Sb2O5 (C2/c): calculated and measured properties

Formation energy. Calculations give -1.334 eV/atom with HSE06+D3, -1.35 eV/atom with optB86b-vdW, -1.299 eV/atom with PBEsol, -1.415 eV/atom with r²SCAN, -1.019 eV/atom with revPBE, -1.42 eV/atom with RPA, on the r²SCAN structure, -1.411 eV/atom with LAK, -1.561 eV/atom with LDA, -1.311 eV/atom with MS2, -1.403 eV/atom with r²SCAN, corrected for spin-orbit coupling, -1.305 eV/atom with SevenNet-0 (machine-learned potential), -1.01 eV/atom with RPBE, -1.257 eV/atom with PBE0 and -1.242 eV/atom with HSE06. Measurements give -1008.2 kJ/mol, or -1.4927 eV/atom (formation enthalpy, 298 K).